Computed values

Within r2SCAN meta-GGA, BeCaH₄ (I4₁/amd) is found to have a ΔEf of -0.41 eV per atom.

Within r2SCAN meta-GGA, AlZr (P4/mmm) is found to have a ΔEf of -0.48 eV per atom. In experiments on AlZr (Cmcm), the formation enthalpy is -0.44 eV/atom.

Within r2SCAN meta-GGA, IrKB (P6₃/mmc) is found to have a ΔEf of -0.10 eV per atom.

Within r2SCAN+U, MnOF (Pna21) is found to have a ΔEf of -2.33 eV per atom.

WNa₄O₅ (P-1) was studied in DFT (PBE), where its ΔEf equals -1.98 eV per atom.

Ir₂FeMn (P4/mmm) was studied in DFT (PBE), where its ΔEf equals -0.18 eV per atom.

Rh₃NiNa₂B₄ (C222) was studied in r2SCAN meta-GGA, where its ΔEf equals -0.26 eV per atom.

Within r2SCANh, K₂SnC₂O₆ (R-3m) is found to have a ΔEf of -1.64 eV per atom.